DFT results

hexagonal SnPdAg$_{2}$ in P-6m2, Li$_{\mathrm{Pd}}$, site fraction 1/9 / DFT-HSE06 (remark: doubtful) / density of states within about 0.4 eV of the Fermi level: 0.340 states/eV per atom
SiBi3O7 in P63, neutral O vacancy (3-fold site), 44-atom cell / r2SCAN+rVV10 / density of states within about 0.4 eV of the Fermi level: 0.304 states/eV per atom
Mn2CoAl in P4mm, (110) surface, 4.0 Å film / DFT-HSE06 / theoretical band gap: 0.00 eV
monoclinic Ni$_{3}$Pd$_{2}$Pt$_{2}$Fe in P2/m / PBEsol+DMFT / theoretical band gap: 0.00 eV
CaCr2HfO6 in R3, Mn substituting for Cr (site 1 of 2), 1 in 8 / DFT-r2SCAN / net spin moment of the cell: 1 μB / largest spin moment on one atom: 3.372 μB
L12 Fe3Pt in Pm-3m, Ni substituting for Pt, 1 in 8 / HISS (remark: doubtful: the cells may be in different spin or electronic states, so their differences needn't come from the stated change) / density of states within about 0.4 eV of the Fermi level: 0.184 states/eV per atom / spin polarisation near the Fermi level: -14.78 % / net spin moment of the cell: 77 μB / largest spin moment on one atom: 3.259 μB
Mg2GeO4 in Fddd, neutral O vacancy, 28-atom cell / DD-r2SCANH / theoretical widest gap near the Fermi level: 5.626 eV / theoretical gap between filled and empty levels: 5.626 eV [experiment: Mg2GeO4 (spinel, Fd-3m): optical gap = 5.1 eV (film, spectroscopic ellipsometry)]
tetragonal Sc$_{4}$Y in I4/m, (1 1 0) facet, 20.7 Å slab / DFT-HSE06 / work function: 3.09 eV
hexagonal PtYAs in P6$_{3}$/mmc / rev-vdW-DF2 / density of states within about 0.4 eV of the Fermi level: 0.282 states/eV per atom
tetragonal Cu$_{4}$CsS$_{3}$ in P4/mmm, Ni$_{\mathrm{Cu}}$, site fraction 1/16 / PET-OMat-S (machine-learned potential) / substitution energy: 0.14 eV
trigonal CoFe$_{4}$Mn in P3m1 / DFT-PBEsol / volume: 9.9 Å³/atom
hexagonal Au$_{2}$InSb in P-6m2 / PBEsol+D3(BJ) / density of states within about 0.4 eV of the Fermi level: 0.370 states/eV per atom
rhombohedral Bi$_{2}$SrLi$_{4}$ in R-3m, neutral v$_{\mathrm{Bi}}$, 49-atom host supercell / DD-RSH-CAM / largest spin moment on one atom: 0.026 μB
rutile RuO$_{2}$, neutral H$_{\mathrm{i}}$, 24-atom host supercell / DFT-r2SCAN / density of states within about 0.4 eV of the Fermi level: 0.552 states/eV per atom
MgCdS2 in Pna21, (010) surface, 8.1 Å film / DFT-HSE06 / theoretical band gap: 3.64 eV
monoclinic Al$_{3}$B$_{3}$P$_{4}$As$_{2}$ in Cm, In$_{\mathrm{B}}$ (next to 1 As and 3 P), site fraction 1/6 / DFT-HSE06 / theoretical widest gap near the Fermi level: 0.990 eV / theoretical gap between filled and empty levels: 0.990 eV
monoclinic PtRh$_{2}$YB in P2/m, Zr$_{\mathrm{Y}}$, site fraction 1/6 / GAM (remark: doubtful: it includes the strain energy of another functional's geometry) / substitution energy: 0.66 eV
rhombohedral ReZnF$_{6}$ in R-3, (11-20) facet, 5.2 Å slab / vdW-DF-cx+U+SOC / magnetic moment: 0.36 μB/atom
tetragonal CuRhHf$_{4}$ in P4/mmm / DFT-PBEsol / formation energy: -0.37 eV/atom
KNaPdS2 in Cmc21, neutral Pd vacancy, 50-atom cell, from the pure elements / DFT-PBEsol / formation energy: 2.95 eV
monoclinic InAg$_{5}$Au$_{4}$ in C2/m / DFT-r2SCAN / shortest distance between two atoms: 2.869 Å
monoclinic Ga$_{2}$ZnBa$_{8}$ in C2/m, (0 1 0) facet, 8.6 Å slab / DFT-r2SCAN / mean distance to the nearest neighbour: 3.310 Å / distance between the film's outermost nuclei: 7.472 Å / shortest distance between two atoms: 3.207 Å
Zr4Nb2Fe3Zn3 in C2/m / vdW-DF-C09 (remark: doubtful: it includes the strain energy of another functional's geometry) / formation energy: -0.16 eV/atom
rhombohedral Zn$_{3}$Cd$_{2}$SSe$_{4}$ in R3m, Mg$_{\mathrm{Cd}}$ (next to 3 S and 1 Se), site fraction 1/8 / SOGGA / substitution energy: -1.43 eV
trigonal V$_{2}$CS$_{2}$ in P-3m1 / rVV10 / density of states within about 0.4 eV of the Fermi level: 0.396 states/eV per atom
SrAu2Ge2 in Cmme, As substituting for Ge (4-fold site), 1 in 12 / DFT-PBEsol / density of states within about 0.4 eV of the Fermi level: 0.389 states/eV per atom
tetragonal Al$_{4}$GaSb$_{5}$ in I-4m2, (1 0 0) facet, 8.7 Å slab / HSE03 / theoretical band gap: 1.14 eV [experiment: Al0.8Ga0.2Sb (alloy, F-43m): band gap = 1.49 eV (300 K, cast ingot, p-type 8.6e17 to 2.8e18 cm-3, optical)]
triclinic Mg$_{2}$Sr$_{2}$Sb$_{3}$ in P-1, neutral v$_{\mathrm{Mg}}$ (site 2 of 2), 28-site supercell, all Δμ = 0 relative to the elemental phases / DFT-PBEsol / formation energy: 2.20 eV
BaMgSiS4 in P21/m, Rb substituting for Ba, 1 in 4 / DFT-r2SCAN (remark: doubtful) / substitution energy: 2.94 eV
monoclinic Nb$_{3}$B$_{4}$ in C2/m, Hf$_{\mathrm{Nb}}$ (7-fold site), site fraction 1/15 / DFT-r2SCAN / lattice constant a: 4.569 Å / lattice constant b: 14.13 Å / lattice constant c: 3.146 Å / mean distance from the doped site to its 7 nearest neighbours: 2.441 Å / change in volume per atom: 0.632 %
orthorhombic InSc$_{3}$N$_{4}$ in Pmmn, (0 0 1) facet, 12.7 Å slab / TASK / ionization potential: 4.21 eV
tetragonal TaCrC$_{2}$ in P4/mmm, (1 1 0) facet, 4.3 Å slab / DFT (LDA) (remark: doubtful) / work function: 4.20 eV